First-principles data

At the hybrid DFT (HSE06) level, copper on the lanthanum site in A-La2O3 (charge -1, spin 1/2, about Cs symmetry, nucleus: La with 7 O at 2.35 to 2.77 Å, 3.31 Å from the atom with the most spin, mean of 2 alike) (remark: hardly checked against measurements for such a metal; the isotropic part lacks core polarization) shows an isotropic part of the ¹³⁹La hyperfine tensor of -4.85 MHz and an axial component T of the ¹³⁹La A-tensor (A∥ = a_iso + 2T) of 0.76 MHz.